First-principles data

Compound  System  Theory  Remark  Result
amorphous gallium zinc oxide with an atomic Ga:Zn ratio of 1:2  Zn atom (bonded to 3 O and 1 H; to 4 O without the defect; 1.69 Å from the defect) at an O vacancy holding two H (charge 0; as two H on metals; the missing O was bonded to 1 Ga and 3 Zn; nearest metals Ga at 1.7 Å, Zn at 2.2 Å, Zn at 2.4 Å, Zn at 2.5 Å and Zn at 3.3 Å)  HSE06 on r²SCAN geometries  such values missed their lab check; a learned potential made the glass; includes a lasting rearrangement of the glass  ⁶⁷Zn quadrupolar coupling constant C_Q -20.0 MHz
amorphous In-Zn oxide (In:Zn = 1:2)  Zn atom (bonded to 3 O at 1.85 to 1.91 Å), defect-free, quenched sample 7  LAK on r²SCAN geometries  such values missed their lab check; a learned potential made the glass  ⁶⁷Zn quadrupolar coupling constant C_Q 56.2 MHz
amorphous multicomponent oxide with In, Ga and Zn cations in a mole ratio of 2:3:1  Zn atom (bonded to 4 O at 1.93 to 2.08 Å), defect-free, melt-quenched sample 5  r²SCAN with semicore states  such values missed their lab check; a learned potential made the glass; the sign means little, as η is near 1  ⁶⁷Zn quadrupolar coupling constant C_Q 17.2 MHz
amorphous Ga-Zn oxide (Ga:Zn = 2:1)  Zn atom (bonded to 5 O; to 6 O without the defect; 3.70 Å from the defect) at interstitial H (charge -1; as a hydroxyl; nearest metals Ga at 2.4 Å, Zn at 2.5 Å, Zn at 2.6 Å, Zn at 2.6 Å and Ga at 2.7 Å)  DFT (r2SCAN)  such values missed their lab check; a learned potential made the glass; metals trap two of the electrons; includes a lasting rearrangement of the glass  ⁶⁷Zn quadrupolar coupling constant C_Q 23.9 MHz; asymmetry parameter of the nuclear quadrupole interaction 0.70
amorphous multicomponent oxide with In, Ga and Zn cations in a mole ratio of 1:3:6  Zn atom (bonded to 4 O at 1.90 to 2.15 Å), defect-free, melt-quenched sample 5  LAK on r²SCAN geometries  such values missed their lab check; a learned potential made the glass  ⁶⁷Zn quadrupolar coupling constant C_Q 27.1 MHz
amorphous In-Zn oxide (In:Zn = 1:1)  Zn atom (bonded to 4 O; 3.09 Å from the defect) at an O vacancy holding one H (charge -1; as H on metal; the missing O was bonded to 1 In and 2 Zn; nearest metals Zn at 1.7 Å, In at 1.9 Å, Zn at 2.0 Å, Zn at 3.1 Å and Zn at 3.4 Å)  HSE06 on r²SCAN geometries  such values missed their lab check; a learned potential made the glass; it may ionize in a larger cell; metals trap two of the electrons, and in HSE06 such forms are almost never as stable as charge +1  ⁶⁷Zn quadrupolar coupling constant C_Q -31.6 MHz
a-InGaZnO4  Zn atom (neighbours O at 1.92, 1.98 and 2.14 Å; H at 1.64 Å; nearest metal Zn at 2.72 Å; 1.64 Å from the defect) at an O vacancy with one H 4.2 Å away (charge -1; as H on metal; the missing O was bonded to 2 In, 1 Ga and 1 Zn; the metals nearest to the vacant site are In at 1.6 Å, In at 2.0 Å, Zn at 2.2 Å, Ga at 3.3 Å and Ga at 3.4 Å)  DFT (r2SCAN)  such values missed their lab check; a learned potential made the glass; metals trap two of the electrons, and in HSE06 such forms are almost never as stable as charge +1; the sign means little, as η is near 1  ⁶⁷Zn quadrupolar coupling constant C_Q 22.5 MHz; asymmetry parameter of the nuclear quadrupole interaction 0.95
amorphous multicomponent oxide with In, Ga and Zn cations in a mole ratio of 1:1:2  Zn atom (bonded to 4 O; 3.16 Å from the defect) at an O vacancy holding one H (charge +1; as H on metal; the missing O was bonded to 1 Ga and 3 Zn; nearest metals Zn at 1.8 Å, Zn at 1.8 Å, Zn at 2.2 Å, Ga at 2.7 Å and Zn at 3.3 Å)  HSE06 on r²SCAN geometries  such values missed their lab check; a learned potential made the glass  ⁶⁷Zn quadrupolar coupling constant C_Q 21.7 MHz
amorphous gallium zinc oxide with an atomic Ga:Zn ratio of 1:5  Zn atom (bonded to 4 O; 3.31 Å from the defect) at an O vacancy holding one H (charge -1; as H on metal; the missing O was bonded to 1 Ga and 3 Zn; nearest metals Ga at 1.7 Å, Zn at 1.8 Å, Zn at 2.3 Å, Zn at 2.6 Å and Zn at 3.1 Å)  HSE06 on r²SCAN geometries  such values missed their lab check; a learned potential made the glass; it may ionize in a larger cell; metals trap two of the electrons, and in HSE06 such forms are almost never as stable as charge +1  ⁶⁷Zn quadrupolar coupling constant C_Q 15.3 MHz
amorphous indium zinc oxide with an atomic In:Zn ratio of 1:3  Zn atom (bonded to 4 O at 1.92 to 2.03 Å), defect-free, melt-quenched sample 7  r²SCAN with semicore states  such values missed their lab check; a learned potential made the glass  ⁶⁷Zn quadrupolar coupling constant C_Q 24.6 MHz
amorphous gallium zinc oxide with an atomic Ga:Zn ratio of 1:1  Zn atom (bonded to 4 O; 3.47 Å from the defect) (the higher in coupling of 2 such) at an O vacancy holding one H (charge -1; as H on metal; the missing O was bonded to 2 Ga and 1 Zn; nearest metals Ga at 1.2 Å, Ga at 1.8 Å, Zn at 2.1 Å, Ga at 3.4 Å and Ga at 3.7 Å)  DFT (r2SCAN)  such values missed their lab check; a learned potential made the glass; metals trap two of the electrons  ⁶⁷Zn quadrupolar coupling constant C_Q 13.9 MHz; asymmetry parameter of the nuclear quadrupole interaction 0.83
amorphous multicomponent oxide with In, Ga and Zn cations in a mole ratio of 5:1:6  Zn atom (bonded to 4 O at 1.92 to 2.03 Å), defect-free, melt-quenched sample 5  r²SCAN with semicore states  such values missed their lab check; a learned potential made the glass  ⁶⁷Zn quadrupolar coupling constant C_Q 18.8 MHz
amorphous In-Ga-Zn oxide (In:Ga:Zn = 10:1:1)  Zn atom (bonded to 4 O; 3.25 Å from the defect) at an O vacancy with one H 3.3 Å away (charge -1; as H on metal; the missing O was bonded to 2 Ga and 1 Zn; the metals nearest to the vacant site are Ga at 1.6 Å, In at 2.0 Å, Ga at 2.2 Å, Zn at 3.3 Å and In at 3.7 Å)  DFT (r2SCAN)  such values missed their lab check; a learned potential made the glass; it may ionize in a larger cell; metals trap two of the electrons, and in HSE06 such forms are almost never as stable as charge +1; includes a lasting rearrangement of the glass  ⁶⁷Zn quadrupolar coupling constant C_Q -15.4 MHz; asymmetry parameter of the nuclear quadrupole interaction 0.49
amorphous indium zinc oxide with an atomic In:Zn ratio of 1:5  Zn atom (bonded to 4 O; 3.58 Å from the defect) at an O vacancy holding one H (charge -1; as H on metal; the missing O was bonded to 1 In and 3 Zn; nearest metals Zn at 1.6 Å, Zn at 1.9 Å, In at 2.1 Å, Zn at 2.5 Å and Zn at 3.1 Å)  HSE06 on r²SCAN geometries  such values missed their lab check; a learned potential made the glass; it may ionize in a larger cell; metals trap two of the electrons, and in HSE06 such forms are almost never as stable as charge +1  ⁶⁷Zn quadrupolar coupling constant C_Q -17.1 MHz
amorphous In-Ga-Zn oxide (In:Ga:Zn = 4:2:3)  Zn atom (bonded to 5 O; 3.15 Å from the defect) at an O vacancy holding one H (charge -1; as H on metal; the missing O was bonded to 3 In and 1 Zn; nearest metals In at 2.0 Å, In at 2.0 Å, Zn at 2.3 Å, In at 2.7 Å and Zn at 3.2 Å)  DFT (r2SCAN)  such values missed their lab check; a learned potential made the glass; it may ionize in a larger cell; metals trap two of the electrons, and in HSE06 such forms are almost never as stable as charge +1; the sign means little, as η is near 1  ⁶⁷Zn quadrupolar coupling constant C_Q 13.9 MHz; asymmetry parameter of the nuclear quadrupole interaction 0.96
amorphous In-Ga-Zn oxide (In:Ga:Zn = 2:1:3)  Zn atom (bonded to 4 O; 3.61 Å from the defect) at interstitial H (charge -1; as a hydroxyl; nearest metals Zn at 2.6 Å, Zn at 2.6 Å, In at 2.6 Å, In at 2.8 Å and In at 2.8 Å)  LAK on r²SCAN geometries  such values missed their lab check; a learned potential made the glass; it may ionize in a larger cell; metals trap two of the electrons, and in HSE06 such forms are almost never as stable as charge +1; includes a lasting rearrangement of the glass  ⁶⁷Zn quadrupolar coupling constant C_Q 24.9 MHz